Computed values

compound & case & theory & remark & result \\
\hline
the gas-phase silylation MoCp2Cl2 + SiH4 → Mo(SiH3)Cp2Cl + HCl & - & PW6B95-D3(BJ) on a saddle from the learned potential OrbMol-v2 & not checked against measurements; DFT didn't confirm this saddle & electronic energy of the singlet transition state relative to the separated reactants 134.3 kJ mol⁻¹ \\
interstitial O near the orthorhombic Hf0.5Zr0.5O2(100)/amorphous SiO2 interface & 3.0 Å into the orthorhombic Hf0.5Zr0.5O2 from interface 2, bonded to 1 Hf + 2 Zr at charge +1, bonded to 1 Hf + 2 Zr at charge -2, Fermi level at the VBM of orthorhombic Hf0.5Zr0.5O2, against O2 molecules & HISS & one site in one model; the defect moves or rebonds away from this site; its depth differs with its charge; not checked against measurements & ΔE_f, charge state -1 4.97 eV; ΔE_f, charge state -2 7.27 eV \\